{"formula": "clean Ru(0001) surface", "case": "reaction HfCpCl3 → Hf(C5H5)Cl2* + Cl* (HfCpCl3 = trichloro(cyclopentadienyl)hafnium) at a full inhibitor layer of acetylacetone (enol) (bound by Hacac → C5H7O2* + ½ H2; 2.5 per nm²), less one molecule per cell,, at a gas pressure of 10 Pa, in a 1.57 nm² simulation cell", "xc": "transition-state theory on optB88-vdW//r²SCAN+rVV10", "remark": "not checked against measurements; an unconfirmed saddle; the inhibitors move aside, over an unknown barrier; the product can fall back, so it assumes a further step that takes 1 s; with estimated vibrations", "log10(r_net / s⁻¹) per site at 150 °C, competing reactions neglected": 4.1, "log10(r_net / s⁻¹) per site at 250 °C, competing reactions neglected": 1.6, "log10(r_net / s⁻¹) per site at 350 °C, competing reactions neglected": -1.0}
{"formula": "cleavage of the Ge–Ge bond in the Ge cluster model GeH(GeH3)F-GeH3 by aqueous HF2⁻", "case": "extra explicit waters: 3, etchant: 1 M, mechanism: associative", "xc": "ωB97M-V/C-PCM//B3LYP-D4", "remark": "this method missed its lab check", "free energy of the pre-reaction complex with respect to the isolated reactants at 25 °C [kJ mol⁻¹]": 29.1, "G(first intermediate, adduct) − G(separated reactants) at 25 °C [kJ mol⁻¹]": 21.1, "G_rel of intermediate 2 after bond scission and attachment of a new group to the center (25 °C, reference: separated reactants) [kJ mol⁻¹]": 114.2, "Gibbs free energy of TS3 (2 H transfers) relative to the separated reactants at 25 °C [kJ mol⁻¹]": 149.5, "ΔG(separated reactants → product complex) at 25 °C [kJ mol⁻¹]": 8.3}
{"formula": "dissociation of an isolated SrBr2 molecule into SrBr and Br⁻ upon capture of a free electron", "xc": "CCSD(T)//ωB97X-D3(BJ)", "remark": "not checked against measurements", "reaction threshold energy from thermochemistry at 0 K [eV]": 1.02}
{"formula": "amorphous In-Ga-Zn oxide (In:Ga:Zn = 10:1:1)", "case": "Zn atom (bonded to 5 O; 3.62 Å from the defect) at an O vacancy (charge 0; the missing O was bonded to 4 In; nearest metals In at 1.7 Å, In at 2.3 Å, In at 2.6 Å, In at 2.7 Å and Ga at 3.4 Å)", "xc": "LAK on r²SCAN geometries", "remark": "such values missed their lab check; a learned potential made the glass; it may ionize in a larger cell", "⁶⁷Zn quadrupole coupling C_Q (eQV_zz/h) [MHz]": 16.2}
{"formula": "β-PdH", "xc": "rev-vdW-DF2", "remark": "has imaginary modes", "nearest-neighbour H-H distance [Å]": 2.908, "minimum H-Pd distance [Å]": 2.056, "nearest-neighbour Pd-Pd distance [Å]": 2.908}
{"formula": "noncentrosymmetric orthorhombic Pca2₁ polymorph of Hf0.5Zr0.5O2", "case": "Hf16Zr16O64 SQS (one configuration), (011) film, in-plane strain -1% biaxial, single domain, long axis labelled 1, polarization axis labelled 3 with its sense taken from the fluorite parent", "xc": "r²SCAN+rVV10", "remark": "not checked against measurements", "piezoelectric coefficient e33 [C/m²]": -1.51, "piezoelectric coefficient e31 [C/m²]": -1.26, "piezoelectric coefficient e32 [C/m²]": -1.54, "piezoelectric coefficient e15 [C/m²]": -0.14, "piezoelectric coefficient e24 [C/m²]": 0.75}
{"formula": "clean Ir(111) surface", "case": "Si atom (in H3NSi3; bonded to H and N, and to 3 Ir of the surface) of reacted trisilylamine (split into H3NSi3 (on Ir) and 6 × H (on Ir)), adsorbed at a surface density of 0.98 × 10¹⁴ per cm²", "xc": "PBEsol ΔSCF on r²SCAN+rVV10 geometries", "remark": "not checked against measurements; other products may be lower", "shift in Si 2p3/2 binding energy from that of Si bonded to 3 H and N in SiH3(NSi2H6) vapor, after adding the surface's pre-adsorption work function [eV]": -1.23}
{"formula": "periclase (MgO)", "case": "germanium replacing magnesium, q = +2, defect density 1×10²⁰ cm⁻³, without phonon-carrier scattering", "xc": "PBEsol (partly with r²SCAN force constants) + T-matrix and Boltzmann transport", "remark": "the same calculation in r2SCAN missed its lab check on dopants that give free carriers", "κL (300 K, defect mass perturbation only) [W/(m·K)]": 45.7}
{"formula": "pseudomorphic Al0.25Ga0.75N on GaN(0001)", "case": "N atom (bonded to 1 Al at 1.90 Å and 3 Ga at 1.92 to 1.99 Å; 2.3 Å from the defect's centre; 6.2 Å into the Al0.25Ga0.75N from the interface at the Ga face (0001) of GaN) at interstitial H (charge -1; 4.8 Å into the Al0.25Ga0.75N from the interface at the Ga face (0001) of GaN) in a stack", "xc": "r²SCAN ΔSCF on HSE06 geometries", "remark": "atoms' shifts narrowly missed their lab check; one small model of the interface; the alloy is an ordered stand-in", "N 1s core-level shift (CLS) referenced to the same atom in the defect-free cell [eV]": -0.56}
{"formula": "W on Ga's site with added F near the interface of amorphous Al2O3 on amorphous InGaZnO4", "case": "2.4 Å into the amorphous InGaZnO4 from interface 1", "xc": "hybrid DFT (HSE06)", "remark": "one site in one model; shallow levels aren't counted; includes a wider rearrangement of the stack", "thermodynamically stable charge state for all Fermi levels in the gap of amorphous InGaZnO4 [e]": 2}
{"formula": "(La, Ta)-codoped t-HfO2 (P42/nmc) with dopants on 6.25% and 6.25% of cation sites, respectively", "case": "lattice-matched to the polar phase's (001) plane under 0% biaxial strain, own minimum-energy orientation, cation disorder from a single Hf28La2Ta2O64 SQS", "xc": "r²SCAN+rVV10", "remark": "the tetragonal cell is distorted, and is tetragonal only on average", "ECN(La)": 7.5, "mean bond distance of La to its bonded neighbours [Å]": 2.408, "ECN(Hf)": 6.4, "mean bond distance of Hf to its bonded neighbours [Å]": 2.125, "ECN(Ta)": 5.7, "mean bond distance of Ta to its bonded neighbours [Å]": 1.989}
{"formula": "amorphous Si3N4 with 4.3 NH2 and 4.3 NH per nm²", "case": "MoO2Cl2 adsorbed on a full inhibitor layer of 1,2,4-triazole (bound by triazole + NH2* → C2H2N3* + NH3; 3.4 per nm²), 1.16 nm² cell", "xc": "transition-state theory on r²SCAN+rVV10", "remark": "not checked against measurements; one patch of a glass that a learned potential made; the slab has a lower form; with estimated vibrations", "Arrhenius activation energy of molecular desorption at 400 °C [eV]": 1.26, "log10(ν_des / s⁻¹) for desorption of the intact molecule at 400 °C": 17.7, "250 °C rate constant for desorption as the intact molecule, as log10(k/s⁻¹)": 5.6, "400 °C rate constant for desorption as the intact molecule, as log10(k/s⁻¹)": 8.3, "550 °C rate constant for desorption as the intact molecule, as log10(k/s⁻¹)": 10.0}
{"formula": "InGaZnO4 with an amorphous structure", "case": "O atom (bonded to 1 In and 3 Zn at 1.92 to 2.22 Å), no defects, quench #8", "xc": "LAK on r²SCAN geometries", "remark": "such values missed their lab check; a learned potential made the glass; the sign means little, as η is near 1", "nuclear quadrupole coupling constant C_Q of ¹⁷O [MHz]": -2.28}
{"formula": "bimolecular gas-phase insertion step SiH2 + RuOF4 → RuO(SiH2F)F3", "xc": "r²SCAN-D4//ωB97X-D3(BJ)", "remark": "the same calculation in ωB97M-V missed its lab check on transition metals' reaction enthalpies; a species has a lower, rearranged form", "ΔH of reaction at 298 K [kJ mol⁻¹]": -440.2}
{"formula": "gas-phase dissociation MoF5(SMe) → MoF4(SMe) + F", "xc": "B2GP-PLYP-D3(BJ)//ωB97X-D3(BJ)", "remark": "not checked against measurements", "0 K bond dissociation energy [eV]": 3.22}
{"formula": "Ni at the coincidence interface of Ru(0001) with Ti-terminated TiN(111)", "case": "one solute atom per 1.01 nm², matched at 16:13 surface cells, rotated by 13.9°, TiN strained by 0.3% and 0.3%", "xc": "DFT (r2SCAN)", "remark": "this method missed its lab check; an idealized interface, with no sites tried inside the TiN; the conductor would break within itself first", "Rice-Wang change in work of separation per solute atom, solute on the Ru fracture surface (negative if embrittling) [eV]": 0.18, "Δ(2γ_int), solute on the Ru fracture surface [J/m²]": 0.03}
{"formula": "Cs7 O1", "sg": "P-6m2, #187", "case": "r²SCAN geometry", "xc": "DFT (PBEsol)", "⟨vF⟩ [×10⁵ m/s]": 3.73}
{"formula": "elementary step CH2NH2* → CH2* + NH2* on θ-CuAl2(001) with Al termination", "xc": "r²SCAN+rVV10//rev-vdW-DF2", "remark": "the same calculation in rev-vdW-DF2 missed its lab check", "activation energy (Ea) relative to the adsorbed reactant state [eV]": 1.20}
{"formula": "surface dissociation step CCCC(ad) → 2 C2(ad) on Al3Sc(111), Al/Sc termination", "xc": "harmonic transition-state theory on RPBE//rev-vdW-DF2", "lg(k_fwd/s⁻¹) at 200 °C": 1.6, "lg(k_fwd/s⁻¹) at 300 °C": 3.6, "lg(k_fwd/s⁻¹) at 400 °C": 5.0}
{"formula": "NH3 adsorbate on the Si termination of TiSi(210) (axis convention b < c < a)", "xc": "rev-vdW-DF2", "d(N_ads–Ti_surf), shortest [Å]": 2.26, "intra-adsorbate N–H bond length [Å]": 1.02}
{"formula": "gaseous WO2(OH)(OtBu)", "case": "name: (tert-butoxo)(hydroxo)dioxotungsten", "xc": "ωB97X-D3(BJ)", "zero-point energy [eV]": 3.988}
{"formula": "Cu", "sg": "Fm-3m, #225", "case": "interstitial-interstitial C–H complex, 108-atom host supercell, solutes separated by 5.08 Å, no host atom adjacent to both, 6 copper atoms around C and 6 around H", "xc": "PBEsol on rescaled r²SCAN geometries", "remark": "not checked against measurements", "binding energy Eb (positive values indicate an attractive interaction) [eV]": -0.003}
{"formula": "Mn 5-atom cluster supported on TiN(111) with a complete NH layer occupying the next layer of N sites", "case": "most stable 3D or vertical isomer", "xc": "r²SCAN+rVV10", "remark": "an idealized termination", "closest Mn···Mn contact within the cluster [Å]": 2.83, "shortest distance to a surface N atom [Å]": 2.07, "cluster charge by Bader (QTAIM) partitioning [e]": 3.21, "net Hirshfeld spin moment of the cluster [μ_B]": 5.6, "cluster–substrate binding energy excluding the relaxation of the detached cluster (positive = bound) [eV]": 6.98}
{"formula": "diamond cubic Si", "sg": "Fd-3m, #227", "case": "substitutional platinum impurity complexed with a hydrogen interstitial defect, total spin moment of 1 μB in the 0 charge state and 0 μB in the -1 charge state", "xc": "HISS", "remark": "the spin is unsure; this method missed its lab check", "charge-state transition level (-/0) referenced to the VBM [eV]": 0.85, "charge-state transition level (-/0) under the CBM [eV]": 0.57}
{"formula": "N-Si2 dangling bond near the polar GaN/Si3N4 interfaces", "case": "4.8 Å into the amorphous Si3N4 from interface 2, the N face, (000-1), of GaN against Si3N4, total charge 0, reaction: N• + H2 → N-H + H", "xc": "RPBE + transition-state theory with a kT/h prefactor", "remark": "one path at one site in one model; not checked against measurements", "common logarithm of the zero-point-corrected back-reaction rate in s⁻¹ at 125 °C": 9.2, "common logarithm of the zero-point-corrected back-reaction rate in s⁻¹ at 400 °C": 11.0}
{"formula": "neutral Fe atom interacting with a neutral Cd atom in vacuum", "case": "pair energy minus the sum of the isolated-atom energies, lowest state found", "xc": "scalar-relativistic r²SCAN", "remark": "not checked against measurements", "interatomic potential energy U(r) at r = 0.7 Å [eV]": 586.0, "interatomic potential energy U(r) at r = 0.8 Å [eV]": 348.9, "interatomic potential energy U(r) at r = 0.9 Å [eV]": 219.3, "interatomic potential energy U(r) at r = 1 Å [eV]": 142.2, "interatomic potential energy U(r) at r = 1.1 Å [eV]": 93.03, "interatomic potential energy U(r) at r = 1.2 Å [eV]": 61.49}
{"formula": "AlN(10-10), with one NH2 on each top Al and one H on each top N", "case": "band of the antisymmetric deformation of CH3 bonded to Si (6 modes per cell) at the reacting site after the step N-H* + SiMe3(NMe2) → N-SiMe3* + HNMe2, 0.9 nm² cell", "xc": "DFT (PBEsol)", "remark": "the product may have lower forms", "ω_harm (intensity-weighted mean) [1/cm]": 1381}
{"formula": "Σ21 (4-21)[11-2] symmetric tilt grain boundary in fluorite NiSi2", "xc": "DFT (r2SCAN)", "largest interstitial site radius, taken to the nearest atomic centre rather than the atom's surface [Å]": 2.34}
{"formula": "Hf2 Pd1", "sg": "I4/mmm, #139", "xc": "RPBE + Boltzmann transport with electron-phonon scattering", "remark": "the same calculation in r2SCAN missed its lab check", "phonon-limited electrical resistivity along a at 295 K [micro-ohm cm]": 17.8, "electron-phonon resistivity at 295 K along [001] [micro-ohm cm]": 20.7, "resistivity due to phonon scattering at T = 295 K (1/σ_avg, with σ averaged over directions) [micro-ohm cm]": 18.7, "electron mean free path λ at 295 K, from the ρλ product and the phonon-limited resistivity [nm]": 6.64}
{"formula": "low-k OSG Si-C scission by F⁻(aq) with NH4⁺(aq) (cluster model Si(OSiH3)3-CH3)", "case": "extra explicit H2O: 3, etchant: 1 mol/L, preassociated, pathway: direct, no adduct", "xc": "ωB97M-V/SMD//B3LYP-D4", "remark": "this method missed its lab check", "relative electronic energy of the pre-reactive complex (separated reactants set to zero) [kJ mol⁻¹]": -34.4, "electronic energy of the transition state relative to the separated reactants (Si-F forms, Si-C breaks and H transfer) [kJ/mol]": 142.5, "electronic energy of the post-reaction complex with respect to the separated reactants [kJ mol⁻¹]": -133.4}
{"formula": "AlMe2Cl adsorbed on hydroxylated α-Al2O3(1-102), with 4.1 terminal OH and 4.1 bridging OH per nm²", "case": "intact molecule, surface coverage 0.82 nm^-2", "xc": "r²SCAN+rVV10", "net atoms-in-molecules (Bader) charge on the adsorbate [e]": 0.02, "change in vacuum level on adsorption [eV]": 0.39}
{"formula": "amorphous InZnO_x (In/Zn = 1/1)", "case": "Zn atom (bonded to 4 O; 3.03 Å from the defect) at an O vacancy holding one H (charge +1; as H on metal; the missing O was bonded to 1 In and 3 Zn; nearest metals Zn at 1.9 Å, Zn at 2.0 Å, Zn at 2.2 Å, In at 2.4 Å and Zn at 3.0 Å)", "xc": "DFT (r2SCAN)", "remark": "such values missed their lab check; a learned potential made the glass", "⁶⁷Zn quadrupole coupling C_Q (eQV_zz/h) [MHz]": 19.8, "η (EFG)": 0.54}